Calculated properties

chalcopyrite CuAlS2, Zr at the Al position (Zr_Al), substitution level 1/10 / DFT-PBEsol / net spin magnetisation per cell: 1 Bohr magnetons / largest local spin magnetic moment μ_spin: 0.477 Bohr magnetons
hexagonal delafossite ScCuO2, Mn at the Cu position (Mn_Cu), substitution level 1/8 / DFT-PBEsol / net spin magnetisation per cell: 4 Bohr magnetons / largest local spin magnetic moment μ_spin: 3.362 Bohr magnetons
K2NiBr5 (P4/mmm, #123), S at the Br position (S_Br) (5-fold site), substitution level 1/20 / DFT-PBEsol (remark: doubtful) / net spin magnetisation per cell: 0.653 Bohr magnetons
MgSc4ZnO8 (R3m), In substituting for Zn, 1 in 4 / GAM / net spin magnetisation per cell: 0.998 Bohr magnetons / largest local spin magnetic moment μ_spin: 0.325 Bohr magnetons
Sr2MnGe2O7 (P-421m, #113), neutral vacancy on the O sublattice (V_O) (site 1 of 3), 48 atoms per supercell / DFT-PBEsol / net spin magnetisation per cell: 20 Bohr magnetons / largest local spin magnetic moment μ_spin: 4.051 Bohr magnetons
trirutile-type NiTa2O6, Cu at the Ni position (Cu_Ni), substitution level 1/4 / DFT-PBEsol / net spin magnetisation per cell: 7 Bohr magnetons / largest local spin magnetic moment μ_spin: 1.565 Bohr magnetons
LaTaO4 (Cmc21, #36), Rh at the Ta position (Rh_Ta), substitution level 1/4 / CAM-B3LYP / net spin magnetisation per cell: 2 Bohr magnetons / largest local spin magnetic moment μ_spin: 0.867 Bohr magnetons
ZrSiC2 (P3m1), neutral C vacancy (4-fold site), 36-atom cell / DFT-PBEsol (remark: doubtful) / net spin magnetisation per cell: 0.442 Bohr magnetons / largest local spin magnetic moment μ_spin: 0.029 Bohr magnetons
SrCaNI (R3m), Sc substituting for Ca, 1 in 7 / DFT-r2SCAN (remark: doubtful) / net spin magnetisation per cell: 0.479 Bohr magnetons / largest local spin magnetic moment μ_spin: 0.021 Bohr magnetons
zircon GdVO4, Sc at the Gd position (Sc_Gd), substitution level 1/6 / DFT-r2SCAN / net spin magnetisation per cell: 35 Bohr magnetons / largest local spin magnetic moment μ_spin: 6.876 Bohr magnetons
Y2NiF8 (C2/m, #12), neutral vacancy on the F sublattice (V_F) (next to 1 Ni and 1 Y), 33 atoms per supercell / DFT-r2SCAN / net spin magnetisation per cell: 5 Bohr magnetons / largest local spin magnetic moment μ_spin: 1.752 Bohr magnetons
AlSCl, neutral Al vacancy in a sheet, 36-atom cell / DFT (LDA) (remark: doubtful) / net spin magnetisation per cell: 3 Bohr magnetons
Ba2ZnNAs (P21/m, #11), Al at the Zn position (Al_Zn), substitution level 1/8 / AM05 (remark: doubtful) / net spin magnetisation per cell: 0.001 Bohr magnetons / largest local spin magnetic moment μ_spin: 0.000 Bohr magnetons
calcite-type TiBO3, Zr at the Ti position (Zr_Ti), substitution level 1/8 / DFT-r2SCAN / net spin magnetisation per cell: 8 Bohr magnetons / largest local spin magnetic moment μ_spin: 1.056 Bohr magnetons
K5AuBi2 (R-3m, #166), neutral Au-on-Bi antisite defect (Au_Bi), 32 atoms per supercell / MS2 (remark: doubtful) / net spin magnetisation per cell: 0.041 Bohr magnetons
Ga2SiS (I-42d), Zn substituting for Ga, 1 in 20 / DFT-r2SCAN / net spin magnetisation per cell: 1 Bohr magnetons / largest local spin magnetic moment μ_spin: 0.133 Bohr magnetons
SrSnS3 (Cmcm), Sb substituting for S (5-fold site), 1 in 18 / DFT-r2SCAN / net spin magnetisation per cell: 1 Bohr magnetons / largest local spin magnetic moment μ_spin: 0.414 Bohr magnetons
BaMoO3 (R-3m, #166), neutral vacancy on the O sublattice (V_O) (site 2 of 2), 30 atoms per supercell / DFT-PBEsol (remark: doubtful) / net spin magnetisation per cell: 0.000 Bohr magnetons
CrSi2 (Fddd, #70), neutral Cr-on-Si antisite defect (Cr_Si), 36 atoms per supercell / mBJ / net spin magnetisation per cell: 2.003 Bohr magnetons / largest local spin magnetic moment μ_spin: 1.886 Bohr magnetons
ordered Rb0.5Na0.5MgP (P4mm, #99), neutral vacancy on the Na sublattice (V_Na), 24 atoms per supercell / DFT (LDA) (remark: doubtful: the moment doesn't fit the electron count, so bands are partly filled on this k-mesh) / net spin magnetisation per cell: 0.610 Bohr magnetons / largest local spin magnetic moment μ_spin: 0.104 Bohr magnetons
rhombohedral Ba2BiTaO6, W at the Ba position (W_Ba), substitution level 1/6 / HLE17 / net spin magnetisation per cell: 2.007 Bohr magnetons / largest local spin magnetic moment μ_spin: 1.717 Bohr magnetons
Sc5InN6 (Pmmm, #47), neutral vacancy on the Sc sublattice (V_Sc) (site 2 of 3), 48 atoms per supercell / r²SCAN+D3(BJ) (remark: doubtful: the moment doesn't fit the electron count, so bands are partly filled on this k-mesh) / net spin magnetisation per cell: 2.334 Bohr magnetons / largest local spin magnetic moment μ_spin: 0.292 Bohr magnetons
BaGa2B2O7 (Cmcm, #63), neutral vacancy on the Ga sublattice (V_Ga), 24 atoms per supercell / BLYP / net spin magnetisation per cell: 3 Bohr magnetons / largest local spin magnetic moment μ_spin: 0.739 Bohr magnetons
Rb3Mn2Br7 (I4/mmm), neutral Br vacancy (site 1 of 3), 24-atom cell / DFT-r2SCAN (remark: not the ground state; doubtful: the moment doesn't fit the electron count, so bands are partly filled on this k-mesh) / net spin magnetisation per cell: 19.22 Bohr magnetons / largest local spin magnetic moment μ_spin: 4.462 Bohr magnetons
ordered In0.5Al1.5BAs3 (P1, #1), Si at the B position (Si_B) (site 1 of 2), substitution level 1/4 / DFT (LDA) (remark: doubtful) / net spin magnetisation per cell: 0.000 Bohr magnetons / largest local spin magnetic moment μ_spin: 0.000 Bohr magnetons
In2GaTeSe2, neutral vacancy on the Ga sublattice (V_Ga) (next to 1 In, 2 Se and 1 Te) in a sheet, 36 atoms per supercell / HSEsol (remark: doubtful) / net spin magnetisation per cell: 1 Bohr magnetons
Ga3Se2S (P3m1, #156), P at the Se position (P_Se) (site 4 of 4), substitution level 1/12 / DD-RSH-CAM (remark: doubtful) / net spin magnetisation per cell: 1 Bohr magnetons
ordered MgGa0.5Al1.5O4 (R3m, #160), N at the O position (N_O) (next to 3 Al and 1 Mg), substitution level 1/32 / DFT-r2SCAN / net spin magnetisation per cell: 1 Bohr magnetons / largest local spin magnetic moment μ_spin: 0.607 Bohr magnetons
hexagonal GaTe (P63/mmc, #194), Co at the Te position (Co_Te), substitution level 1/16 / r²SCAN+D3(BJ) / net spin magnetisation per cell: 1.042 Bohr magnetons / largest local spin magnetic moment μ_spin: 1.730 Bohr magnetons
CaMg2S3 (P-3m1, #164), neutral Cu at an interstitial site (Cu_i), 24 atoms per supercell / DFT (LDA) (remark: doubtful) / net spin magnetisation per cell: 0.000 Bohr magnetons / largest local spin magnetic moment μ_spin: 0.000 Bohr magnetons
BeAg2SiTe4 (I-4, #82), Fe at the Si position (Fe_Si), substitution level 1/4 / DFT-PBEsol / net spin magnetisation per cell: 4 Bohr magnetons / largest local spin magnetic moment μ_spin: 3.068 Bohr magnetons
Cd2HgO3 (Cm, #8), neutral vacancy on the Cd sublattice (V_Cd), 30 atoms per supercell / TM / net spin magnetisation per cell: 2 Bohr magnetons / largest local spin magnetic moment μ_spin: 0.243 Bohr magnetons